First-principles data

Rh(CH3C(O)CHC(CH2)O)(C2H4)2 adsorbate on the Rh(111) slab; rev-vdW-DF2; C-H bond length of the adsorbed species 1.14 Å; longest rhodium-oxygen bond length in the adsorbate 2.32 Å; longest carbon-oxygen bond length in the adsorbate 1.32 Å
MoO(CH2CHCH2) on Mo(110); rev-vdW-DF2; C-H bond length of the adsorbed species 1.14 Å; Mo-O bond length of the adsorbed species 2.07 Å
SiI3CH3 surface species on an WSi2(112) slab (tetragonal, Si-terminated); rev-vdW-DF2; C-H bond length of the adsorbed species 1.10 Å; C-Si bond length of the adsorbed species 1.87 Å; longest silicon-iodine bond length in the adsorbate 2.50 Å
Ta(CH3)3Cl adsorbed on N-terminated ε-TaN(10-11); rev-vdW-DF2 (remark: some starts fell apart, so it may be short-lived); C-H bond length of the adsorbed species 1.15 Å; Ta-Cl bond length of the adsorbed species 2.52 Å